According to anisotropic Eliashberg theory in r²SCAN, Sc₂B₂C [R3̄m, #166] (spin-orbit: if heavy) has a superconducting transition temperature from anisotropic Eliashberg theory in r2SCAN, including any correction for spin-orbit coupling of 1.4 K.
At the r²SCAN+rVV10 level, InCs₆Sb₃ [P2₁/m, #11] shows a crystal density of 4.71 g cm⁻³, an energy relative to competing phases of -45 meV per atom and an E_coh of 2.21 eV/atom.
According to r²SCAN, SnGeO4 [Cmmm] has a mean atomic volume of 11 Å^3/atom.
At the r²SCAN level, BaFe2N2 [Ibam] shows a highest magnetic moment on any atom of 2.54 Bohr magnetons and a magnetic polarization J of 0.00 T.
At the r²SCAN level, the (10-12) surface of LiCuSb [P-6m2] shows a surface energy σ of 0.6 J/m².
According to r²SCAN, Au₁₂Ba [Fm3̄c, #226] has a highest Γ-point phonon frequency without LO–TO splitting of 158 1/cm, a minimum optical vibrational frequency of 30 1/cm and a frequency of Ba vibrating in phase with its periodic images of 65 1/cm.
According to r²SCAN, GaAuZn₂Te₄ [I4̄2m, #121] has a mean atomic volume of 29 Å^3/atom.
According to phonons at Γ and the response to a field (r²SCAN), Th3P4-type Th₃Sb₄ (temperature: 600, bands: hse06, carriers: electrons, doping: 19) has a low-frequency dielectric constant used as input to AMSET of 36.4 and an effective polar optical phonon energy of 19 meV.